monoclinic Fr2Li3Br5 (space group C2/m) was studied in PBEsol, where its maximum zone-centre vibrational frequency of the computational cell equals 340.8 cm^-1 and its direction-averaged hole mass mh (harmonic mean) equals 1.135 m_0.
Ca2ClFAt2 (space group P-4m2) was studied in HSE06+D3, where its maximum zone-centre vibrational frequency of the computational cell equals 290.0 cm^-1.